DFT results

According to HSE06, Mn$_4$Co$_3$Pd [P4/mmm] has an electronic density of states near the Fermi level (within about 0.2 eV) of 0.547 states/eV per atom, a spin polarization near the Fermi level of -61.80 % and a maximum site-projected spin moment of 3.880 μB.